First-principles data

compound & symmetry & system & functional & remark & result \\
\hline
OsSrRb$_2$O$_6$ & Fm$\bar{3}$m & - & SevenNet-l3i5+D3(BJ) (machine-learned potential) & without LO-TO splitting & highest zone-center phonon 785 cm⁻¹ \\
Ba2Ir2AgRhB4 & C222 & - & r2SCAN meta-GGA & without LO-TO splitting & highest zone-center phonon 656 cm⁻¹ \\
Zn$_2$TiSi & P4/mmm & - & SOGGA & - & elastic Debye temperature 512.6 K \\
CaHAs & Pnma & - & optB86b-vdW & - & formation energy -0.7 eV per atom \\
Zn2TaN3 & Cmc21 & - & DFT (PBEsol) & - & formation energy -0.6 eV per atom \\
TaHfYO$_6$ & P4$_2$nm & - & DFT (PBEsol) & - & bulk modulus 204 GPa \\
ZrPtSn & F-43m & - & DFT-LDA & - & volume 21 Å³ per atom \\
AlZnMgCa & F$\bar{4}$3m & under 6 GPa & DFT-LDA & without LO-TO splitting & highest zone-center phonon 303 cm⁻¹ \\
PtAuRuTi & Pmmm & - & HSE06 hybrid DFT & doubtful: it includes the strain energy of another functional's geometry & formation energy -0.5 eV per atom \\
TlNi$_2$Fe$_2$ & R$\bar{3}$m & - & r2SCAN meta-GGA & - & density 10.63 g/cm³; mean distance to the nearest neighbour 2.463 Å; lattice constant a 4.106 Å; lattice constant c 13.91 Å; mean distance from the Tl site to its 8 nearest neighbours 2.674 Å \\
InZnY$_2$ & Fm$\bar{3}$m & +1.5% equibiaxial strain in (110), other strain components zero & DFT (PBEsol) & - & density of states within about 0.2 eV of the Fermi level 0.744 states/eV per atom; mean Fermi velocity 3.152 10⁵ m/s; energy relative to the unstrained cell 5.220 meV/atom; mean in-plane stress, positive in tension 2.264 GPa \\
SnZrSr$_2$O$_6$ & C2/m & - & MACE-MPA-0 (machine-learned potential) & - & volume 14 Å³ per atom \\